B-on-Si defect in atomic layer 4 (site 1, next to 4 Si atoms) of the Si/amorphous Ti₀.₅₀Si₀.₅₀ junction, sample 1 / r2SCAN (VASP, relaxed) / segregation energy relative to the bulk: -0.8 eV / electron barrier height shift: 0.561 eV / V_doped − V_undoped: -12.5 Å^3
As substituting for Si in atomic plane 1 of the interface between amorphous Ti₀.₃₃(Si,Ge)0.67 and Si₀.₅Ge₀.₅ (site 1, coordinated by 2 Ge and 2 Si, sample 2) / HSE06 (VASP, unrelaxed) / segregation energy relative to the bulk: -1.05 eV / electron barrier height shift: -0.321 eV
substitutional Al on Si site 3 (4 Ti and 2 Si neighbors) in layer 1 of the a-Ti₀.₅₀Si₀.₅₀/Si interface (sample 6) / HSE06 (VASP, unrelaxed) / segregation energy relative to the bulk: -1.04 eV / electron barrier height shift: 0.170 eV
P for Si in the film (site 19, with 7 Ti, 1 Ge and 1 Si as neighbours) at a contact of amorphous Ti0.50(Si,Ge)0.50 on Si0.5Ge0.5, wide sample 3 / HSE06 (VASP, unrelaxed) / segregation energy relative to the bulk: -1.00 eV / electron barrier height shift: -0.002 eV
B substituting for Ge in the amorphous Ti₀.₅₀(Si,Ge)0.50 contact film on Si₀.₅Ge₀.₅ (site 5 with 2 Ti, 2 Ge and 2 Si neighbors, wide sample 9) / r2SCAN (VASP, relaxed, force limit: 0.01) / segregation energy relative to the bulk: 0.08 eV / electron barrier height shift: 0.012 eV / V_doped − V_undoped: -11.8 Å^3
substitutional Se on Si site 3 (6 Ti and 2 Si neighbors) in layer 1 of the a-Ti₀.₅₀Si₀.₅₀/Si interface (sample 11) / HSE06 with spin–orbit coupling / segregation energy relative to the bulk: -2.15 eV / electron barrier height shift: -0.041 eV
Al substituting for Si in atomic plane 2 of the interface between amorphous Ti₀.₅₀(Si,Ge)0.50 and Si₀.₅Ge₀.₅ (site 2, coordinated by 2 Ge and 2 Si, sample 3) / r2SCAN (our DFT code, on VASP's structure, k points: 4) / segregation energy relative to the bulk: -0.52 eV / electron barrier height shift: 0.220 eV
Sb for Si in plane 4 (site 3, with 4 Si as neighbours) at a contact of amorphous Ti0.50Si0.50 on Si, sample 7 / r2SCAN (VASP, relaxed, k points: 4, spin orbit: False) / segregation energy relative to the bulk: -0.38 eV / electron barrier height shift: -0.550 eV / V_doped − V_undoped: 7.08 Å^3
Ga for Si in plane 2 (site 2, with 4 Si as neighbours) at a contact of amorphous Ti0.33Si0.67 on Si, sample 4 / r2SCAN (VASP, unrelaxed, cutoff ev: 450, datasets: semicore, k points: 6) / segregation energy relative to the bulk: -0.43 eV / electron barrier height shift: 0.480 eV
P-on-Si defect in atomic layer 2 (site 1, next to 4 Si atoms) of the Si/amorphous Ni₀.₅₀Si₀.₅₀ junction, sample 3 / HSE06 (our DFT code, unrelaxed, k points: 2) / segregation energy relative to the bulk: -1.07 eV / electron barrier height shift: -0.744 eV
P-on-Si defect in atomic layer 4 (site 1, next to 4 Si atoms) of the Si/amorphous Ti₀.₃₃Si₀.₆₇ junction, sample 3 / HSE06 with spin–orbit coupling / segregation energy relative to the bulk: -0.62 eV / electron barrier height shift: -1.046 eV
Sn-on-Si defect in atomic layer 3 (site 1, next to 4 Si atoms) of the Si/amorphous Mo₀.₃₃Si₀.₆₇ junction, sample 2 / r2SCAN (VASP, unrelaxed, k points: 4, spin orbit: False) / segregation energy relative to the bulk: 0.14 eV / electron barrier height shift: -0.01 eV
S_i in the a-Ti₀.₅₀(Si,Ge)0.50 layer of a contact to Si₀.₅Ge₀.₅ (site 3, coordination 3 Ti + 1 Ge + 3 Si, sample 10) / r2SCAN (VASP, unrelaxed) / segregation energy relative to the bulk: 2.39 eV / electron barrier height shift: -0.02 eV
As-on-Si defect in atomic layer 5 (site 4, next to 4 Si atoms) of the Si/amorphous Ti₀.₅₀Si₀.₅₀ junction, sample 14 / r2SCAN (our DFT code, on VASP's structure) / segregation energy relative to the bulk: -0.24 eV / electron barrier height shift: -0.611 eV